Within LAK + Boltzmann transport with a constant mean free path, CuTe2 [Pa-3] (r2SCAN structure) (remark: the same calculation in r2SCAN missed its lab check) is found to have a Hall carrier concentration n<sub>H</sub> at 295 K (from the magnitude of the mean R<sub>H</sub>) of 4.85 ×10²² cm⁻³ and a Hall mobility per nanometre of carrier mean free path (T = 295 K) of 0.646 cm2/V·s.

Within r2SCAN+SOC + Boltzmann transport with a constant mean free path, Hf<sub>5</sub>Sn<sub>3</sub> intermetallic [P6<sub>3</sub>/mcm, no. 193] (r2SCAN-optimized geometry) (remark: the same calculation in r2SCAN missed its lab check) is found to have a Hall carrier concentration n<sub>H</sub> at 295 K (from the magnitude of the mean R<sub>H</sub>) of 2.51 ×10²² cm⁻³ and a Hall mobility per nanometre of carrier mean free path (T = 295 K) of 0.892 cm2/V·s.

Within HSE06 + Boltzmann transport with a constant mean free path, Ca<sub>3</sub>Hg<sub>2</sub> intermetallic [P4/mbm, no. 127] (r2SCAN-optimized geometry) (remark: the same calculation in r2SCAN missed its lab check) is found to have a Hall carrier concentration n<sub>H</sub> at 295 K (from the magnitude of the mean R<sub>H</sub>) of 9.05 ×10²² cm⁻³ and a Hall mobility per nanometre of carrier mean free path (T = 295 K) of 0.441 cm2/V·s.

W<sub>3</sub>NiB<sub>3</sub> (tungsten nickel boride) [Cmcm, no. 63] (structure optimized with r2SCAN, axes chosen so that c > b > a) was studied in LAK + Boltzmann transport with a constant mean free path (remark: the same calculation in r2SCAN missed its lab check), where its Hall carrier concentration n<sub>H</sub> at 295 K (from the magnitude of the mean R<sub>H</sub>) equals 2.46 ×10²² cm⁻³ and its Hall mobility per nanometre of carrier mean free path (T = 295 K) equals 1.73 cm2/V·s.

Within r2SCAN + Boltzmann transport with a constant mean free path, PdBi intermetallic [P6<sub>3</sub>/mmc, no. 194] (r2SCAN-optimized geometry) (remark: this method missed its lab check) is found to have a Hall carrier concentration n<sub>H</sub> at 295 K (from the magnitude of the mean R<sub>H</sub>) of 4.58 ×10²² cm⁻³ and a Hall mobility per nanometre of carrier mean free path (T = 295 K) of 1.30 cm2/V·s.

MoAl<sub>12</sub> intermetallic [Im-3, no. 204] (r2SCAN-optimized geometry) was studied in HSE06 + Boltzmann transport with a constant mean free path (remark: the same calculation in r2SCAN missed its lab check), where its Hall carrier concentration n<sub>H</sub> at 295 K (from the magnitude of the mean R<sub>H</sub>) equals 1.07 ×10²² cm⁻³ and its Hall mobility per nanometre of carrier mean free path (T = 295 K) equals 2.53 cm2/V·s.

Pt<sub>3</sub>Ge<sub>2</sub> (platinum germanide) [Cmcm, no. 63] (structure optimized with r2SCAN, axes chosen so that b > c > a) was studied in r2SCAN + Boltzmann transport with a constant mean free path (remark: this method missed its lab check), where its Hall carrier concentration n<sub>H</sub> at 295 K (from the magnitude of the mean R<sub>H</sub>) equals 15.3 ×10²² cm⁻³ and its Hall mobility per nanometre of carrier mean free path (T = 295 K) equals 0.314 cm2/V·s.

Ca<sub>2</sub>Cu<sub>6</sub>P<sub>5</sub> (calcium copper phosphide) [I4/mmm, no. 139] (r2SCAN-optimized geometry) was studied in HSE06 + Boltzmann transport with a constant mean free path (remark: the same calculation in r2SCAN missed its lab check), where its Hall carrier concentration n<sub>H</sub> at 295 K (from the magnitude of the mean R<sub>H</sub>) equals 0.441 ×10²² cm⁻³ and its Hall mobility per nanometre of carrier mean free path (T = 295 K) equals 4.06 cm2/V·s.

Pt<sub>5</sub>TlSi (platinum thallium silicide) [P4/mmm, no. 123] (r2SCAN-optimized geometry) was studied in r2SCAN+SOC + Boltzmann transport with a constant mean free path (remark: the same calculation in r2SCAN missed its lab check), where its Hall carrier concentration n<sub>H</sub> at 295 K (from the magnitude of the mean R<sub>H</sub>) equals 1.29 ×10²² cm⁻³ and its Hall mobility per nanometre of carrier mean free path (T = 295 K) equals 3.08 cm2/V·s.

BaPt2Ga2 [P21/c] (r2SCAN structure, axes b < c < a) was studied in r2SCAN + Boltzmann transport with a constant mean free path (remark: this method missed its lab check; the bands' parts of the mean Hall coefficient nearly cancel, so unequal scattering could change even its sign; so anisotropic that a polycrystal's value can lie far from the mean), where its Hall carrier concentration n<sub>H</sub> at 295 K (from the magnitude of the mean R<sub>H</sub>) equals 1.22 ×10²² cm⁻³ and its Hall mobility per nanometre of carrier mean free path (T = 295 K) equals 1.66 cm2/V·s.

antiperovskite CTlY<sub>3</sub> [Pm-3m, no. 221] (r2SCAN-optimized geometry) was studied in HSE06 + Boltzmann transport with a constant mean free path (remark: the same calculation in r2SCAN missed its lab check; its Fermi surface is small, so slight doping could change this greatly), where its Hall carrier concentration n<sub>H</sub> at 295 K (from the magnitude of the mean R<sub>H</sub>) equals 0.0231 ×10²² cm⁻³ and its Hall mobility per nanometre of carrier mean free path (T = 295 K) equals 7.99 cm2/V·s.

Ag<sub>3</sub>Sb (silver antimonide) [Pmmn, no. 59] (structure optimized with r2SCAN, axes chosen so that b > c > a) was studied in r2SCAN+SOC + Boltzmann transport with a constant mean free path (remark: the same calculation in r2SCAN missed its lab check), where its Hall carrier concentration n<sub>H</sub> at 295 K (from the magnitude of the mean R<sub>H</sub>) equals 0.542 ×10²² cm⁻³ and its Hall mobility per nanometre of carrier mean free path (T = 295 K) equals 3.61 cm2/V·s.